According to r2SCAN, one chlorine atom introduced into the amorphous W4N structure (in one cell, at the most stable site, with nearby atoms W 2.38, W 2.38, W 2.55, W 2.57, N 2.64, N 2.68, N 2.69, N 2.70 Å away) (remark: a learned potential made the glass) has a Cl Bader charge of -0.68 e, a Cl partial volume (approx.) of 7.9 Å3 and a largest shift in a host atom's position (one nitrogen atom) of 1.47 angstrom.
According to optB86b-vdW on r²SCAN geometries, vacancy-assisted Sb migration in nickel monoaluminide (#221) (on Al's site, paired with a vacancy of Al) (remark: not checked against measurements; in the lowest pair an atom of Ni has filled the Al vacancy and left its own site empty) has a binding energy of the solute–vacancy pair (positive values mean binding) of 0.67 eV.
At the HSE06 on r²SCAN geometries level, an O atom (bonded to 2 Ga and 2 Zn; 2.98 Å from the defect) at an O vacancy holding one H (charge +1; as H on metal; the missing O was bonded to 2 In and 1 Zn; nearest metals In at 2.0 Å, Zn at 2.1 Å, In at 2.1 Å, Zn at 2.9 Å and Ga at 3.6 Å) in amorphous In-Ga-Zn-O (In:Ga:Zn = 2:1:2) (remark: such values missed their lab check; a learned potential made the glass) shows a C_Q (e²qQ/h) of ¹⁷O of -2.58 MHz.
According to optB86b-vdW on r²SCAN geometries, vacancy-assisted Ga migration in platinum dialuminide (#225) (on Al's site, paired with a vacancy of Al, rich limits set by the pure elements or spontaneous vacancies, ignoring other compounds) (remark: the same calculation in r2SCAN missed its lab check; diffusion in real samples may be far faster) has an Ea for diffusion, equilibrium cv, Pt-rich of 1.88 eV and an Ea for diffusion, equilibrium cv, Al-rich of 3.21 eV.
According to optB88-vdW//rev-vdW-DF2, the elementary step RhCl(PF3)2* → RhCl(PF3)* + PF3* over Rh(211) in the presence of 7.9 preadsorbed NH species per nm² (1.78 nm² cell) (remark: the same calculation in rev-vdW-DF2 missed its lab check on clean surfaces' barriers; the saddle has no imaginary mode on a rigid slab) has a TS energy vs. gas-phase reactant of -2.56 eV.
At the r²SCAN+rVV10 level, orthorhombic antipolar HfO2 (space group No. 61, Pbca) containing neodymium on 6.25% of its cation sites and charge-balancing oxygen vacancies on 1.56% of its O sites (clamped to the polar phase's (001) plane at -2% biaxial strain, in its own lowest orientation, one quasi-random Hf30Nd2O63 cell) shows a Q_Bader(Nd), mean of 2.20 e, a Q_Bader(Hf), mean of 2.72 e and a Q_Bader(O), mean of -1.37 e.
At the r²SCAN+rVV10 on r²SCAN geometries level, the recoil ejection of MoN from the surface of pristine Mo(110) after an uptake of 7.2 N atoms nm⁻² (kick along the outward normal to the group MoN as a whole with ligands that it shared with its neighbours, which has 10 Mo-Mo, 1 Mo-N and 2 N-Mo bonds to the surface and whose Mo lies 1.01 Å below the highest atom, 0.84 nm² cell at 0 K) (remark: the same calculation in r2SCAN missed its lab check on differences between elements' cohesive energies) shows an energy required to fully detach neutral MoN without re-optimisation of either fragment of 12.21 eV.
According to r²SCAN+rVV10, a perovskite cell of 8 CaTiO3 units with co-substitution of 3 Ca by Y and 3 Ti by Al (one quasi-random cell, stress-free, space group P1, pseudocubic axes a ≤ b ≤ c) (remark: this method missed its lab check; the perovskite cell's tilts and polarity may come from its cation order; the cell is polar, so this may be a frozen ferroelectric's response) has a soft-mode frequency along the c axis of 143 cm-1 and a soft-mode fraction of the ionic dielectric constant along c of 0.09.
At the HSE06 at r²SCAN's lattice level, a Ga antisite on the As site adjacent to a substitutional S impurity at the As site in cubic gallium(III) arsenide (charge -1, Cs symmetry, atom: the defect's S, with 4 Ga as neighbours) shows a highest local vibrational mode (LVM) frequency with only this atom allowed to move (64-site supercell, single-k-point sampling) of 255 cm-1.
At the rev-vdW-DF2//r²SCAN+rVV10 level, the reaction O-ZnCl* + H2O → O-Zn(OH)* + HCl (co-reactant's ligand exchange; following O-H* + ZnCl2 → O-ZnCl* + HCl; the grafted Zn is bonded to one O and one OH of the surface) on α-cristobalite SiO2(101) with 4.9 single silanols per nm² (1.63 nm² cell) (remark: r2SCAN+rVV10 missed its lab check on barriers) shows an activation energy from the adsorbed state of 1.32 eV, a transition-state energy relative to the separated reactants of 0.41 eV, a transition-state energy relative to the adsorbed products of 0.08 eV and an overall barrier height including desorption, max(Ej − Ei) over all states i and later states j of 1.67 eV.
At the harmonic transition-state theory on optB88-vdW//rev-vdW-DF2 level, the reaction RhCl3* → RhCl2* + Cl* on Al/Rh-terminated RhAl(110) precovered with 15.8 Rh per nm² (1.01 nm² cell) (remark: the same calculation in rev-vdW-DF2 missed its lab check on clean surfaces' barriers; the surface itself rearranges; it may split as it lands; may be too fast, as any rise to the separated fragments isn't counted) shows a 200 °C forward rate constant, log10(k/s⁻¹) of 10.9, a 300 °C forward rate constant, log10(k/s⁻¹) of 11.2 and a 400 °C forward rate constant, log10(k/s⁻¹) of 11.5.
According to PBEsol, wurtzite ZnS with Cd on 8.33% of the cation sites (stress-free, one quasi-random Zn44Cd4S48 cell, lowest unconstrained path found for polarization reversal in 48 formula units) (remark: not checked against measurements) has a transition-state energy for polarization switching, relative to the initial polar state of 76.9 meV per formula unit.
At the HSE06 level, a substitutional Sn impurity at the As site in luzonite-type Ga0.75Al0.25As (an ordered alloy, with the pure elements as reservoirs) (remark: not checked against measurements) shows a formation energy for EF in the middle of the band gap of 1.97 eV, a stable charge state q at midgap EF of -1 e, a defect formation energy at the valence band maximum (q = +1) of 2.32 eV, a defect formation energy at the valence band maximum (q = 0) of 2.40 eV and a defect formation energy at the valence band maximum (q = -1) of 2.81 eV.
According to HSE06, oxygen-vacancy–sulfur complex near the interface of an amorphous SiO2 film on amorphous InGaZnO4 (0.3 Å into the amorphous SiO2 from interface 1) (remark: one site in one model; the passivant doesn't stay bonded at the defect; includes a wider rearrangement of the stack; its depth differs with its charge; this method missed its lab check) has a (+4/+2) charge transition level above the VBM of amorphous InGaZnO4 of 1.20 eV.
At the DD-PBE0 on HSE06 geometries level, Hf on Zr's site next to Ti on Zr's site in monoclinic ZrO2 (P21/c) (charge -1, spin 1/2, about C1 symmetry, nucleus: Zr with 7 O at 2.06 to 2.29 Å, 3.43 Å from the atom with the most spin) shows a Voronoi spin population of the atom of 0.004 electrons.
According to r²SCAN ΔSCF on HSE06 geometries, a Si atom (bonded to 4 O at 1.58 to 1.80 Å; 3.1 Å from the defect's centre; 3.8 Å into the amorphous SiO2 from the interface) at an O vacancy (charge +2; 2.0 Å into the amorphous SiO2 from the interface) in a stack of monoclinic HfO2(001) film on an amorphous SiO2 substrate (remark: atoms' shifts narrowly missed their lab check; one small model of the interface; atoms move off their sites; the frozen core made Si's shifts 12% too large in test molecules) has a Si 2p chemical shift relative to the same atom in the absence of the defect of 1.89 eV.
According to rev-vdW-DF2, the elementary step NH3* + O* → NH2* + OH* on Si/Ti-terminated Ti5Si3(0001) (remark: the program warned about an electronic state) has a length of the breaking N-H bond in the transition state of 2.68 angstrom, a transition-state H–O distance for the bond being formed of 0.98 angstrom, an absolute value of the transition-state imaginary frequency, frozen slab of 136 cm-1 and an E_ZPE(TS) − E_ZPE(IS) of -0.08 eV.
At the transition-state theory with Eckart tunneling on r²SCAN-D4//ωB97X-D3(BJ) level, the gas-phase ligand exchange MoH2(EtCp)2 + SiH3N(CH3)2 → MoH(N(CH3)2)(EtCp)2 + SiH4 (remark: not checked against measurements; part of the path wasn't followed, so the barrier may be higher) shows a log10 of the bimolecular rate constant in cm³/(molecule·s) at 100 °C (high-pressure limit) of -46.0, a log10 of the bimolecular rate constant in cm³/(molecule·s) at 200 °C (high-pressure limit) of -39.9, a log10 of the bimolecular rate constant in cm³/(molecule·s) at 300 °C (high-pressure limit) of -36.0 and a log10 of the bimolecular rate constant in cm³/(molecule·s) at 400 °C (high-pressure limit) of -33.2.
According to PBEsol on r²SCAN geometries, the recoil ejection of Al from the surface of initially bare Al(110), then modified (added O: 6.7 per nm²) (kick along the outward normal to the Al atom, which has 7 Al-Al and 4 Al-O bonds to the surface and lies 1.75 Å below the highest atom, 0.90 nm² cell at 0 K) (remark: the same calculation in r2SCAN missed its lab check on differences between elements' cohesive energies) has an unrelaxed binding energy of Al (cost of removal as a neutral atom, all atoms fixed) of 8.85 eV.
According to BEEF-vdW on rescaled rev-vdW-DF2 geometries, iridium replacing one silicon atom 4.6 Å beneath the C54-phase TiSi2(131) surface terminated by silicon and titanium (axes a < b < c) (remark: the same calculation in rev-vdW-DF2 missed its lab check on pure metals) has an energy to replace one silicon atom with iridium using the elemental solids as reservoirs of 1.03 eV.
At the PBEsol ΔSCF on r²SCAN+rVV10 geometries level, a surface As atom (bonded to Ga and In, and to N of the adsorbate; 1.2 Å above the adsorbate-free surface's top heavy atom) beside reacted NF3 (split into F2N (on As) and F (on Ga and In)) on clean In0.5Ga0.5As(110) (coverage 0.69 per nm²) (remark: its lab check passed, but had no case like this; the alloy is an ordered stand-in; its calibration, in a metal, may not carry over; other products may be lower) shows an As 3d5/2 binding energy (referenced to the vacuum level of the adsorbate-free surface, calibrated to one measured line) of 46.06 eV.
According to harmonic transition-state theory on rev-vdW-DF2, the reaction SiI3CH3* → SiI2CH3* + I* on Si-terminated Mo5Si3(110) (remark: this method missed its lab check on barriers; DFT didn't follow the whole path) has a 200 °C forward rate constant, log10(k/s⁻¹) of 11.2, a 300 °C forward rate constant, log10(k/s⁻¹) of 11.4, a 400 °C forward rate constant, log10(k/s⁻¹) of 11.6, a log10 of the reverse rate constant in s⁻¹ at 300 °C, per site at unit coverages of -3.8 and a common logarithm of the reaction probability per molecule striking the surface from the gas at 300 °C of 0.0.
At the r2SCAN level, a Zn atom (bonded to 4 O; 3.19 Å from the defect) at an O vacancy (charge 0; the missing O was bonded to 4 Zn; nearest metals Zn at 1.7 Å, Zn at 1.8 Å, Zn at 1.9 Å, Zn at 2.1 Å and Zn at 3.2 Å) in amorphous In-Zn-O with In:Zn = 1:5 (remark: such values missed their lab check; a learned potential made the glass; it may ionize in a larger cell) shows a ⁶⁷Zn C_Q of 11.5 MHz and an electric-field-gradient (EFG) asymmetry η of 0.56.
According to r2SCAN, oxygen-vacancy–nitrogen complex near the interface of an amorphous Al2O3 film on amorphous InGaZnO4 (2.0 Å into the amorphous Al2O3 from interface 1) (remark: one site in one model; the defect moves or rebonds away from this site; includes a wider rearrangement of the stack; an unsure charge correction; the same calculation in HSE06 missed its lab check) has a (+5/+4) charge transition level above the VBM of amorphous InGaZnO4 of 0.75 eV and a (+4/-1) charge transition level above the VBM of amorphous InGaZnO4 of 0.97 eV.
At the HSE06 on r²SCAN geometries level, InGaZnO4 (R3m) with I on 2.78% of the O sites (1.4×10²¹ cm⁻³) (crystal with Ga and Zn in separate layers, periodic array of neutral dopants, site beside 1 Ga and 3 Zn, at the undoped r2SCAN lattice, no spin-orbit coupling) (remark: this method missed its lab check) shows an electron effective mass from the plasma frequency of 0.442 mₑ and an intraband plasma frequency of 2.06 eV.
At the r²SCAN+rVV10 level, ZrO2:(Si,Ti) in the polar Pca2₁ phase, on 3.12% and 3.12% of cation sites respectively (stress-free, one quasi-random Zr30SiTiO64 cell, uniform polarization reversal with oxygen crossing the cation planes, through Pbcm) (remark: not checked against measurements; the polar phase is strongly distorted) shows a transition-state energy for polarization switching, relative to the initial polar state of 137.2 meV per formula unit, an energy of the switched state relative to the initial state, with the dopant sites unchanged of 6.2 meV per formula unit and a c-axis spontaneous polarization, half the polarization change on switching of 78.5 μC/cm2.
According to r²SCAN+rVV10, polar orthorhombic (Pca21) ZrO2 with Ca on 6.25% of the cation sites and W on 6.25% of the cation sites (stress-free, one quasi-random Zr28Ca2W2O64 cell, uniform polarization reversal with the polar and spacer layers swapping roles) (remark: this method missed its lab check; real films switch at far lower fields) has an ideal coercive field from the steepest point of the switching energy profile, forward of 6.0 MV/cm and an Ec,int from the path's maximum slope, backward direction of 8.9 MV/cm.
At the r2SCAN level, a substitutional N impurity at the O site adjacent to a substitutional Sc impurity at the Hf site in ferroelectric orthorhombic hafnia (in its lowest form at each charge) (remark: not checked against measurements) shows an ε(3+/2+) − Ev of 0.71 eV, a pressure coefficient of ε(+3/+2) − EV of -20 meV/GPa and a pressure coefficient of EC − ε(+3/+2) of 31 meV/GPa.
According to ωB97M-V/SMD//B3LYP-D4, the oxidation of the Si–H bond in Si(OH)3-H by ClO⁻ in water (3 further explicit waters, etchant at 1 mol/L, multistep oxidation) (remark: this method missed its lab check) has an electronic energy of the reactant complex relative to the isolated reactants of -58.8 kJ mol⁻¹, an electronic energy change from the separated reactants to the first transition state (forming the Si-O bond) of -42.0 kJ mol⁻¹, an electronic energy of INT (adduct) relative to infinitely separated reactants of -48.2 kJ mol⁻¹, an electronic energy of the second transition state relative to the separated reactants (H-O forms, Si-H breaks and O-Cl breaks) of -0.6 kJ/mol and an electronic energy of the post-reactive complex measured from the reactants at infinite separation of -503.9 kJ mol⁻¹.
According to r²SCAN-D4//ωB97X-D3(BJ), the gas-phase oxidative addition RhCl(PF3) + GeH4 → RhH(GeH3)Cl(PF3) (remark: the same calculation in ωB97M-V missed its lab check on activation energies; a lower saddle may exist) has an enthalpy of the activated complex at 298 K relative to the separated-reactant asymptote (triplet route, elementary step 2 of 2) of -5.0 kJ mol⁻¹.
According to HSE06, Zr adsorbed on free-standing single-layer 2H-MoTe2 (remark: the same atoms are lower as another defect; not checked against measurements) has a formation energy in the 0 charge state from hcp Zr of 3.72 eV.
According to r2SCAN, Mo3Al (Pm-3n) (Cr3Si-type structure, in tension along [111], other stresses relaxed) has a volume change at 1% tensile strain of 0.4 %, a volume change at 2.5% tensile strain of 1.1 %, a volume change at 5% tensile strain of 2.2 %, a volume change at 7.5% tensile strain of 3.4 %, a volume change at 10% tensile strain of 4.5 % and a volume change at 12.5% tensile strain of 5.7 %.